Compound  Symmetry  Method  Result
LaInS3  Pnma  r2SCAN  VB1–VB2 splitting 0.00 eV
VMnRuAl  P4mm  r2SCAN  EFG tensor eigenvalue Vzz for Al -0.97 ×10²¹ V/m²; EFG asymmetry parameter η at the Al site 0.00; Al NQCC (absolute value) 3.44 MHz; max. NQR freq. (Al) 1.03 MHz
TaNbGaC  P-3m1  r2SCAN  real part of the dielectric constant at a wavelength of 633 nm 6.9; ε2 at 633 nm 16
Zr2ON2  P1  r2SCAN shifted to the HSE06 gap  direct absorption edge (α = 1 μm⁻¹) 3.21 eV; theoretical energy difference ΔE (absorption onset minus band gap) 0.56 eV; direct absorption edge (α = 10 μm⁻¹) 3.84 eV; direct contribution to the absorption coefficient at 589 nm 0.00 per μm; ideal solar cell efficiency for a 0.5 μm thick absorber with direct absorption only 3.2 %